DFT results

moly disilicide (space group I4/mmm, No. 139), (001) cleavage with Zr replacing Mo atoms at the fracture plane, C11b-type structure, Zr coverage 2.44 nm⁻² (1 per 4 in-plane primitive cells), neutral supercell, cut across a 1.33 Å interplanar gap, both faces Si-terminated by r²SCAN -> rigid separation energy (at a rigid opening of 2.2 Å) 4.375 J/m², rigid separation energy (rigidly separated, far apart) 4.732 J/m²
iridium (space group Fm-3m, No. 225), (111) cleavage with Re replacing Ir atoms at the fracture plane, Γ_Re = 3.91 nm⁻² (1 per 4 primitive 2D cells), cell charge q = 0, cleaved between atomic planes spaced by 2.22 Å by r²SCAN -> rigid separation energy (rigidly separated, far apart) 5.450 J/m²
elemental ruthenium (space group P6_3/mmc, No. 194), (0001) cleavage with Nb replacing Ru atoms at the fracture plane, Γ_Nb = 3.95 nm⁻² (1 per 4 primitive 2D cells), cell charge q = 0, cleaved between atomic planes spaced by 2.13 Å by r²SCAN -> rigid separation energy (at a rigid opening of 0.25 Å) 0.447 J/m², rigid separation energy (at a rigid opening of 0.45 Å) 1.142 J/m², rigid separation energy (at a rigid opening of 0.55 Å) 1.519 J/m², rigid separation energy (at a rigid opening of 0.65 Å) 1.897 J/m², rigid separation energy (at a rigid opening of 0.9 Å) 2.793 J/m², rigid separation energy (at a rigid opening of 1.4 Å) 4.179 J/m²
carbon (space group P6_3/mmc, No. 194), (11-20) cleavage, graphite-like lattice, initial interplanar distance 1.23 Å across the cleavage plane by r2SCAN+rVV10 -> rigid separation energy (at a rigid opening of 1.05 Å) 10.032 J/m², rigid separation energy (at a rigid opening of 1.4 Å) 12.123 J/m², rigid separation energy (at a rigid opening of 1.9 Å) 12.723 J/m², rigid separation energy (at a rigid opening of 2.6 Å) 12.885 J/m², rigid separation energy (at a rigid opening of 3.6 Å) 12.978 J/m², rigid separation energy (rigidly separated, far apart) 13.064 J/m²
tin(IV) oxide (space group P4_2/mnm, No. 136), (100) cleavage, rutile phase, oxygen termination on both faces, cut through a 0.53 Å interlayer gap by r²SCAN -> rigid separation energy (at a rigid opening of 0.15 Å) 0.134 J/m², rigid separation energy (at a rigid opening of 0.3 Å) 0.448 J/m², rigid separation energy (at a rigid opening of 0.45 Å) 0.843 J/m², rigid separation energy (at a rigid opening of 0.49 Å) 0.953 J/m², rigid separation energy (at a rigid opening of 0.6 Å) 1.253 J/m², rigid separation energy (at a rigid opening of 0.8 Å) 1.757 J/m²